1. thermal ALD of HfSi on Si-terminated HfSi(210) (axes b < c < a) from Hf(CH3O)(MeCp)2(CH3), then Si2Cl6, then H2, doses: 10 Pa for 2 s then 100 Pa for 10 s then 100 Pa for 10 s, with 5 s purges: a mean-field microkinetic model on optB88-vdW//rev-vdW-DF2 (worse than guessing on published processes) (remark: this model missed its lab check; the model has no sink for the precursor's carbon, so any that stays limits growth; some by-products' volatility is assumed; no growth of HfSi, with solid HfO2 favoured; that may be false, as this functional puts deposition too far uphill) net Hf loading per cycle at T = 400 °C -0.0095 atoms/nm², net Si loading per cycle at T = 400 °C -0.0095 atoms/nm²
2. gas-phase oxidative addition TaHCp2 + CH4 → TaH2(CH3)Cp2: ωB97X-D3(BJ) C···H separation in the product after cleavage of this bond 2.32 Å, Mayer bond order of the broken C-H bond in the product 0.00, interatomic distance R(Ta-C) of the newly created bond in the product 2.28 Å, Ta-C Mayer BO (bond formed, product) 1.01, interatomic distance R(Ta-H) of the newly created bond in the product 1.76 Å, Ta-H Mayer BO (bond formed, product) 0.91
3. amorphous InZnO_x (In/Zn = 1/5), In atom (bonded to 5 O; to 6 O without the defect; 2.49 Å from the defect) at an O vacancy (charge +2; the missing O was bonded to 2 In and 2 Zn; nearest metals In at 2.4 Å, In at 2.5 Å, Zn at 2.6 Å, Zn at 2.6 Å and Zn at 3.4 Å): r²SCAN (remark: such values missed their lab check, which had only other elements; a learned potential made the glass) ¹¹⁵In C_Q -250 MHz, ηQ 0.81
4. Ru on N's site in free-standing monolayer h-BN: r2SCAN+rVV10 (remark: depends on the cell's size; not checked against measurements) formation energy when neutral (from hcp Ru and N2 gas) 8.44 eV
5. clean NiSi(010) (Pnma setting, b the shortest axis), surface Ni atom (bonded to 4 Si, and to 2 C of the adsorbate; 0.2 Å above the adsorbate-free surface's top heavy atom) beside reacted Pt(MeCp)Me3 (split into C2H6Pt (on Ni and Si), C6H7 (on Ni and Si) and CH3 (on Si)), areal coverage of 0.89 per square nanometer: PBEsol ΔSCF on r2SCAN+rVV10 geometries (remark: its lab check passed, but had no case like this; the thin slab distorts; the surface is metastable, as it has a lower form; other products may be lower) Ni 2p3/2 chemical shift referenced to the substrate's own Ni 2p3/2 line -0.71 eV
6. clean β-Si3N4(0001) surface, F atom (in C4F5; bonded to C, and to Si of the surface) of reacted octafluorocyclobutane (split into C4F5 (on N and Si) and 3 × F (on Si)), areal coverage of 0.67 per square nanometer: PBEsol ΔSCF on r2SCAN+rVV10 geometries (remark: its lab check passed, but had no case like this; the surface is metastable, as it has a lower form; other products may be lower) EB(F 1s) (adsorbate-free surface E_vac = 0, calibrated to one experimental line) 693.47 eV
7. sublimation Cu3(C4H2F3N2)3(s) → Cu3(C4H2F3N2)3(g) (C4H2F3N2 has SMILES FC(F)(F)c1cc[n-]n1), molecular solid, space group: P21/c, formula units per primitive cell: 8: r2SCAN+rVV10//rev-vdW-DF2 (remark: the same calculation in rev-vdW-DF2 missed its lab check on differences between like compounds) vibrationless sublimation energy Δ_subE at 0 K 198.3 kJ/mol, estimated sublimation enthalpy ΔH_sub at 298 K (static ΔE_sub − 2RT) 193.4 kJ/mol
8. amorphous GaZnO_x (Ga/Zn = 1/5), O atom (bonded to 4 Zn; 3.39 Å from the defect) at an O vacancy holding one H (charge +1; as H on metal; the missing O was bonded to 1 Ga and 2 Zn; nearest metals Ga at 1.7 Å, Zn at 1.9 Å, Zn at 2.1 Å, Ga at 3.2 Å and Zn at 3.2 Å): LAK on r2SCAN geometries (remark: such values missed their lab check; a learned potential made the glass; the sign means little, as η is near 1) C_Q (e²qQ/h) of ¹⁷O 2.49 MHz
9. fluorinated monoclinic ZrO2(-111), with 18.0 F per nm², reaction Zr(THF)* + THF(g) → Zr(THF)2* at a top Zr atom (originally bonded to 6 F; already out on the surface, 6.4 Å from its lattice site), in a rebuilt form of the surface, 1.33 nm² cell: HSE06-D3(BJ)//r2SCAN+rVV10 (remark: not checked against measurements; includes a rearrangement of the surface; the last uptake includes an O atom's return to its site; the surface has many rebuilt forms, and lower ones may exist; the surface is metastable, as it has a lower form) reaction energy of the ligand's uptake -1.54 eV
10. monoclinic ZrO2 (P2_1/c, monoclinic), oxygen self-interstitial adjacent to the oxygen self-interstitial, charge -2, C1 symmetry, local vibrational mode: the only one, mainly a stretch of O-O: r²SCAN proportion of the vibrational mode's kinetic energy carried by the other atom of the defect's O pair 0.50, fraction of the mode's kinetic energy on one of the two O atoms of the defect 0.48
11. F_O defect in melt-quenched amorphous InGaZnO4 (quench rate: 270 K/ps): r²SCAN (remark: a learned potential made the glass; not checked against measurements; a lower hop is often missed; one hop doesn't show how mobile it is) site-to-site standard deviation of the lowest single-hop migration barrier of F in charge state +1 0.55 eV
12. amorphous In-Ga oxide (In:Ga = 1:5), O atom (bonded to 3 Ga; 1.94 Å from the defect) at an O vacancy with one H 4.1 Å away (charge +1; as H on metal; the missing O was bonded to 3 Ga; the metals nearest to the vacant site are Ga at 2.2 Å, Ga at 2.6 Å, Ga at 2.9 Å, Ga at 3.1 Å and Ga at 3.1 Å): HSE06 on r2SCAN geometries (remark: such values missed their lab check; a learned potential made the glass) C_Q (e²qQ/h) of ¹⁷O 5.77 MHz